Computed values

At the LAK on r2SCAN geometries level, an O atom (bonded to 2 In and 1 Ga; 2.82 Å from the defect) at interstitial H (charge -1; as H on metal; nearest metals Ga at 1.9 Å, In at 1.9 Å, Ga at 3.2 Å, Ga at 3.2 Å and Ga at 3.4 Å) in InGaZnO4 (amorphous) (remark: such values missed their lab check; a learned potential made the glass; usually not the lowest form at this charge; includes a lasting rearrangement of the glass) shows an electric quadrupole coupling constant C_Q of the O-17 nucleus of 4.58 MHz.